| formula | space group | theory | result |
|---|---|---|---|
| tetragonal LaRu2Ge2 | I4/mmm | GGA-PBEsol | minimum eigenvalue of the electron-phonon resistivity tensor ρe-ph at room temperature 9.84 μΩ-cm; ratio of the resistivity along the least conductive direction to that along the most conductive 2.94; resistivity due to phonon scattering at 77 K, calculated with Ziman's formula 2.99 μΩ-cm; temperature coefficient of the phonon-limited resistivity at room temperature 0.36 % per K; Drude transport lifetime τtr at room temperature 16.5 fs; PBEsol plasma energy 4.11 eV |
| hexagonal SrIn2P2 | P63/mmc | r²SCAN, averaged at 300 K | mean hole effective mass mh* 0.19 m_0 |